First-principles data

| compound | space group | functional | spin splitting of the valence band [meV] | spin-splitting parameter α of the valence band [eV Å] | conduction-electron spin splitting [meV] | CB spin-splitting coefficient α [eV Å] |
|---|---|---|---|---|---|---|
| C5H4CdN2O5 | P21/c | r²SCAN + SOC | 0.00 | 0.00 | 0.00 | 0.00 |